vdW-DF3-opt2 run on monoclinic HfTaSe4 (C2/m) finished: density = 8.15 g/cm³, energy above competing phases = 33 meV/atom, states at Fermi level = 0.34 per eV per atom
r2SCAN run on Mn3Ge5 (P-4n2) finished: largest atomic moment = 2.94 μB, magnetisation = 0.00 T, size of the spin polarisation at Fermi level = 3 %, lead of parallel spins over the best other order = -122.9 meV per magnetic atom